1. MgTiZn (P4/nmm), on the lattice of MgHfZn: HSE06 density of states within about 0.2 eV of the Fermi energy 0.504 states/eV per atom
2. CuPt3 (I4/mmm, No. 139): SOGGA density of states within about 0.2 eV of the Fermi energy 1.213 states/eV per atom, direction-averaged Drude plasma frequency 4.940 eV, intraband plasma frequency ω_p (E ∥ ab) 5.195 eV, Drude plasma frequency for light polarized along c 4.388 eV, orientationally averaged ρλ figure of merit 7.609 10⁻¹⁶ Ω m², ρ_0λ within the basal plane 6.920 10⁻¹⁶ Ω m²
3. HfCu2 (P6/mmm): r2SCAN density of states within about 0.2 eV of the Fermi energy 0.447 states/eV per atom, mean magnitude of the group velocity on the Fermi surface 4.753 10⁵ m/s, direction-averaged Drude plasma frequency 4.595 eV, intraband plasma frequency ω_p (E ∥ ab) 4.400 eV, Drude plasma frequency for light polarized along c 4.960 eV, orientationally averaged ρλ figure of merit 13.13 10⁻¹⁶ Ω m²
4. AlCuRhSc (F-43m, No. 216): LDA (VWN) density of states within about 0.2 eV of the Fermi energy 0.563 states/eV per atom, mean magnitude of the group velocity on the Fermi surface 5.244 10⁵ m/s